Calculated properties

formula & system & functional & remark & result \\
\hline
uncovered (111) face of aluminum & C atom (in CH2; bonded to 2 H, and to 2 Al of the surface) of the adsorbed product of the step Me* → CH2* + H* (earlier: Me is adsorbed alone), surface concentration Γ = 0.91 nm⁻² & PBEsol ΔSCF on r2SCAN+rVV10 geometries & not checked against measurements; the product may have lower forms & core-level C 1s binding-energy shift (relative to C bonded to 4 H in gaseous CH4, after adding the adsorbate-free surface's work function) -4.01 eV \\
a-SiO$_{2}$ with OH coverage of 4.1 nm⁻² & C atom (in C6H16N2Zr; bonded to 2 H, N and C; one of 2 alike) of the adsorbed product of the step O-H* + O-Zr(NEtMe)3* → (O)2Zr(NEtMe)2* + HNEtMe (earlier: Zr(NEtMe)4 binds at O-H and loses NEtMe as HNEtMe), surface concentration Γ = 0.69 nm⁻² & HSE06 ΔSCF on r2SCAN+rVV10 geometries & not checked against measurements; one small patch, and a learned potential made the glass; the surface is metastable, as it has a lower form; the product may have lower forms & core-level C 1s binding-energy shift (relative to C bonded to 2 H, N and C in gaseous Zr(NEtMe)4) 0.21 eV \\